The La_{Hf}-Si_{Hf} complex in baddeleyite-type HfO2 (q = 0, S = 1/2, approximately C1 symmetry) was studied in r2SCAN on HSE06 geometries (remark: a lower, rearranged state exists), where its total spin-up minus spin-down population of the Hf atoms equals -0.02 electrons, its total spin-up minus spin-down population of the La atoms equals 0.01 electrons, its total spin-up minus spin-down population of the O atoms equals 1.02 electrons and its total spin-up minus spin-down population of the Si atoms equals 0.00 electrons. a vacuum-separated Hf0.5Zr0.5O2 (101) slab containing 16 cation planes and constructed from the non-centrosymmetric orthorhombic structure (space group Pca2_1) (P_s along c, interleaved Hf and Zr atomic layers, nothing adsorbed) was studied in LDA on r2SCAN+rVV10 geometries (remark: not checked against measurements; it may have no barrier to the lower form; only metastable), where its difference in vacuum energy level, positively poled face minus negatively poled face equals -3.67 eV.